First-principles data

zircon-type YVO4(1 0 0) slab by r2SCAN => specific surface energy 0.6 J/m²
Be8Hf9Te8 (space group Pmm2) by r2SCAN+rVV10 => magnetization M 0.0 Bohr magnetons per atom
Na4Ag4GaAl7O16(01-12) slab (space group P3m1) by r2SCAN => specific surface energy 1.2 J/m²
BeAl2Si2O8 (space group I41/acd) by DD-RSH-CAM => computed smallest vertical gap relative to the band gap Eg, both from DD-RSH-CAM 0.10 eV
CeSbSe (space group P4/nmm) by r2SCAN => volume 27 Å³/atom
TaNi5Te2(0 0 1) slab (space group I4/mmm), ISPIN = 1 by r2SCAN+D4 => work function 4.1 eV
CaNi4Sb2 (space group I4/mcm) by r2SCAN => magnetization M 0.0 Bohr magnetons per atom
Li7Ba6Cu3MgGe4Si2S24 (space group P1) by r2SCAN => modulus of rigidity (G) 25 GPa, Young's modulus 63 GPa
KTiW3Si8N16 (space group P-6m2), (0001) surface by the study of adsorption in HSE06+D4 (starting from r2SCAN's structures) => HSE06+D4 adsorption energy of oxygen 2.98 eV
CsRu2Ir2Ga2As2 (space group P-4m2) by r2SCAN => density 9.51 g/cc, energy above the lowest-energy combination of other phases 194 meV atom⁻¹, cohesion energy 4.66 eV per atom, DOS at the Fermi level 0.58 per eV per atom
Zn8Ge6IrNbO24 (space group P-1) by r2SCANh => enthalpy of formation -1.7 eV per atom
Fe5RhB2O12 (space group P21/m) by r2SCAN+U => enthalpy of formation -1.8 eV per atom
Sr3GeI2(0 0 1) slab (space group C2/m) by r2SCAN (remark: may be polar) => specific surface energy 0.5 J/m²
CaRu2Ge2 (space group Fddd) by r2SCAN => magnetization M 0.0 Bohr magnetons per atom
InTeI (space group P21/c) by r2SCAN+rVV10 => bulk elastic modulus 15 GPa
Sr3Al2N4 (space group Pnna), Va_N[0] center by r2SCAN+rVV10 => change in net spin moment caused by a single vacancy 1 μB
LaF3 (space group P63/mmc) by r2SCAN+D4 => bulk elastic modulus 107 GPa; vs expt.: LaF3 (tysonite, P-3c1): bulk modulus = 104.9 GPa
ScFeGa5 (space group P4/mmm) by r2SCAN => enthalpy of formation -0.4 eV per atom
Sr2Sc2GeO3 (space group P4/nmm) by r2SCAN => enthalpy of formation -2.5 eV per atom
CoAlO3 (space group R3c) by r2SCAN0 => computed minimum direct energy gap 5.30 eV, density 5.35 g/cc, energy above the lowest-energy combination of other phases 64 meV atom⁻¹
Ni2RuRe3O11F (space group Cm) by r2SCAN => magnetization M 0.1 Bohr magnetons per atom
In7Ga24SbP32 (space group P-43m) by r2SCANh => enthalpy of formation -0.4 eV per atom
In7Ga8Al16IrO48 (space group P2) by DD-r2SCANH with spin-orbit coupling => computed band gap 3.8 eV
RbClO4 (space group P6222) by r2SCAN+rVV10 => enthalpy of formation -0.7 eV per atom; vs expt.: RbClO4 (Pnma): formation enthalpy = -103.87 kcal/mol, or -0.75071 eV/atom (298 K)